DFT results

At the PBEsol level, AgZnInS3 [P1] (remark: doubtful: it relaxed to a cell whose proportions differ from the given one's by over 8%) shows a strong-absorption edge at α = 10 × 10⁴ cm⁻¹ of 2.298 eV, an optical reflectivity at a wavelength of 589 nm of 25.08 %, a RI at 589 nm of 2.957, an extinction coefficient k at 589 nm of 0.360, a RI at 193 nm of 2.384 and an extinction coefficient k at 193 nm of 1.896.